- monoclinic InSe (C2/m), +2.4% biaxial strain in the (001) plane: PET-MAD-S 1.6+D3(BJ) (machine-learned potential) energy relative to the unstrained cell 5.992 meV/atom, mean in-plane stress, positive in tension 1.483 GPa
- Al3GaN4 (Pm, No. 6), +0.75% biaxial strain parallel to (001): SevenNet-0 (machine-learned potential) energy relative to the unstrained cell 1.330 meV/atom, mean in-plane stress, positive in tension 2.595 GPa
- Al3As4Ga (P-43m, No. 215), -2.25% biaxial strain parallel to (111): MACE-MPA-0 (machine-learned potential) energy relative to the unstrained cell 12.31 meV/atom, mean in-plane stress, positive in tension -3.812 GPa
- Cu2P2Zr (P-3m1, No. 164), -0.8% biaxial strain parallel to (0001): MACE-MPA-0 (machine-learned potential) energy relative to the unstrained cell 1.548 meV/atom, mean in-plane stress, positive in tension -2.016 GPa
- AlAsGaSb (R3m, No. 160), +1.6% biaxial strain parallel to (0001): PBE energy relative to the unstrained cell 4.593 meV/atom, mean in-plane stress, positive in tension 1.722 GPa
- SrAg2 (Imma), +2% biaxial strain in the (001) plane: PBE (remark: doubtful) energy relative to the unstrained cell 3.432 meV/atom
- Ga6AsSb5 (Cm), +1% biaxial strain in the (001) plane, other dimensions held: PBEsol energy relative to the unstrained cell 1.938 meV/atom, mean in-plane stress, positive in tension 1.241 GPa
- aluminate sodalite Al6Cd4O12S, -1% uniaxial deformation along [111]: PBE energy relative to the unstrained cell 0.533 meV/atom, uniaxial stress, positive in tension -1.016 GPa
- GeO6Si2 (C222, No. 21), +2% biaxial strain parallel to (001): PET-OMAD-S (machine-learned potential) energy relative to the unstrained cell 4.115 meV/atom, mean in-plane stress, positive in tension 2.237 GPa
- FeLiO2 (P63mc, No. 186), +1.5% biaxial strain parallel to (0001): rigid-ion Morse (force field) (remark: not the ground state) energy relative to the unstrained cell 5.114 meV/atom, mean in-plane stress, positive in tension 6.196 GPa
- LaBiFe2O6 (R3), -4.5% biaxial strain in the (11-20) plane: PET-OMat-S+D3(BJ) (machine-learned potential) energy relative to the unstrained cell 38.47 meV/atom, mean in-plane stress, positive in tension -10.94 GPa
- willemite-II Si3N4 (I-43d), +1.2% biaxial strain in the (111) plane: GFN1-xTB (tight binding) energy relative to the unstrained cell 4.011 meV/atom, mean in-plane stress, positive in tension 5.088 GPa
- N7Nb2Ti5 (C2/m, No. 12), +0.75% biaxial strain parallel to (010): PET-OMat-S (machine-learned potential) energy relative to the unstrained cell 1.782 meV/atom, mean in-plane stress, positive in tension 3.716 GPa
- Ba2TiSnO6 (Pmm2), +0.8% uniaxial strain along [001]: rigid-ion Morse (force field) (remark: doubtful) energy relative to the unstrained cell 0.463 meV/atom, uniaxial stress, positive in tension 1.370 GPa
- Pb2ZrTiO6 (P4mm), -3% biaxial strain in the (001) plane, other dimensions held: PET-OMat-S (machine-learned potential) energy relative to the unstrained cell 24.90 meV/atom, mean in-plane stress, positive in tension -9.998 GPa
- InAl2N3 (Cm), +1.2% biaxial strain in the (010) plane: PBE energy relative to the unstrained cell 3.564 meV/atom, mean in-plane stress, positive in tension 3.985 GPa